1. wurtzite beryllium oxide, titanium interstitial (Ti_{i}): DD-RSH-CAM (remark: a lower state may be missing; a further charge may be stable; this method missed its lab check) maximum stable charge state, q_max 4 e, lowest stable defect charge state -4 e
2. ordered Mg0.25Zn0.75Se (No. 215), gallium dopant on a magnesium site (Ga_{Mg}), alloy with ordered site occupancies: r²SCAN (remark: this charge state isn't settled) shortest Ga–Se separation, defect charge 0 2.61 Å, Ga displacement from the ideal lattice site, charge state 0 0.01 Å
3. scission of the Zn-O bond of Zn(OH)(H2O)2-OGa(OH)2(H2O) by oxalic acid in aqueous medium, with Zn(OH)(H2O)2-OGa(OH)2(H2O) a cluster model of an oxide of In, Ga, Zn or Sn such as IGZO or ITO, 3 additional explicit waters, etchant concentration 1 mol/L, via initial coordination of the entering group to the metal: ωB97M-V/SMD//B3LYP-D4 (remark: this method missed its lab check; includes the metal's uptake of water; the metal may hold too few waters; forms with a further bridge, which can be much lower, were left out) electronic energy of the second intermediate (bond intact, new non-water ligand on the metal) relative to separated reactants -148.0 kJ mol⁻¹, relative electronic energy of TS3 (Zn-O scission, separated reactants set to zero) -124.8 kJ mol⁻¹
4. Mo3Si (Pm-3n), Zn on Si's site, rich limits set by the pure elements or spontaneous vacancies, ignoring other compounds: PBEsol on r2SCAN geometries (remark: not checked against measurements) dissolution energy of Zn from bulk Zn (Mo-rich) -0.22 eV, dissolution energy of Zn from bulk Zn (Si-rich) 1.26 eV
5. ClF3 on clean InP(110), 0.68 intact molecules per nm²: r2SCAN+rVV10 (remark: at best metastable, as a reacted form is lower in r2SCAN+rVV10) surface deformation energy 0.24 eV, E(adsorbate in adsorbed geometry) − E(relaxed free adsorbate) 0.97 eV, interaction energy of the strained adsorbate and surface in the distortion/interaction analysis -2.68 eV, nonlocal correlation contribution to the adsorption energy (dispersion) -0.24 eV, zero-point energy change upon adsorption (ΔZPE) -0.01 eV, largest harmonic wavenumber of the adsorbed species 496 cm-1
6. clean β-Ga2O3(010), ordered monolayer of the amine C4H11N (R-NH2 → RNH2*, R = butyl): rev-vdW-DF2 (remark: not checked against measurements; the uncoated surface has a lower, rebuilt form; a small difference, which magnifies errors; at one density or more, includes a rearrangement of the surface) differential reaction energy per molecule from 1.46 to 2.91 molecules/nm² (negative = favorable) -1.8 eV, differential reaction energy per molecule from 2.91 to 4.37 molecules/nm² (negative = favorable) -1.5 eV
7. rhombohedral LaAlO3 (R-3c), Sr on La's site next to interstitial H, charge 0, C1 symmetry, local vibrational mode: the highest of 3, mainly a stretch of O-H: r²SCAN (remark: rough, as the stretch pulls hard on its neighbours) H→D isotope shift of the defect's harmonic vibrational frequency -886.5 cm-1, H/D wavenumber ratio in the harmonic approximation on deuteration of the defect 1.372, ¹⁶O → ¹⁸O isotope shift of the harmonic frequency for an O atom 0.98 Å from the defect H atom -11.0 cm-1
8. one F atom replacing one O atom in amorphous In-Zn oxide (In:Zn atomic ratio 1:3), mean across sites: r²SCAN (remark: a learned potential made the glass; not checked against measurements; the sites that gave a value needn't be typical; some of the neutral vacancies are shallow in r2SCAN, and may ionise in a larger cell) Fermi level, counted upwards from the conduction band minimum, at which the ion takes two electrons and parts into a neutral O vacancy and a distant ion (charge +1) 1.02 eV